DFT results

According to rev-vdW-DF2, the splitting of AlH(CH$_3$)$_2$* into AlH(CH$_3$)* and CH$_3$* on the RuAl(100) surface with aluminum as the outermost layer (remark: the saddle has no imaginary mode on a rigid slab) has a transition-state Al–C bond length for the bond being broken of 2.68 Å, a q$_{Bader}$(ads) at the TS of -0.57 e and a zero-point energy contribution to the forward activation barrier of -0.02 eV.

According to optB88-vdW//rev-vdW-DF2, the elementary step CH$_2$CCH$_2$* + * → CH$_2$CCH* + H* on Mo(111) (remark: not checked against measurements) has a reaction energy with each species adsorbed separately of -0.63 eV.

According to r2SCAN+rVV10, 3L-MoS$_2$ in the AbA-BcB-AbA configuration (site letters run upward, cations lowercase and anions uppercase, doped between two symmetric gate electrodes, Fermi statistics at 300 K, nuclei fixed) (remark: not checked against measurements) has a fraction of the 2DHG in layer 1 from the bottom at sheet density p$_s$ = 0.3×10¹³ cm⁻² of 0.20, a fraction of the 2DHG in layer 2 from the bottom at sheet density p$_s$ = 0.3×10¹³ cm⁻² of 0.60, a fraction of the 2DHG in layer 3 from the bottom at sheet density p$_s$ = 0.3×10¹³ cm⁻² of 0.20, a proportion of carriers residing in layer 1 from the bottom for a total sheet electron density of 0.3×10¹³ cm⁻² of 0.44, a proportion of carriers residing in layer 2 from the bottom for a total sheet electron density of 0.3×10¹³ cm⁻² of 0.12 and a proportion of carriers residing in layer 3 from the bottom for a total sheet electron density of 0.3×10¹³ cm⁻² of 0.44.

According to ωB97M(2)//PBE0-D3(BJ), the gas-phase reaction SiH3(NMe2) → SiH3 + NMe2 (remark: not checked against measurements) has a BDE at 298 K of 380.8 kJ mol⁻¹.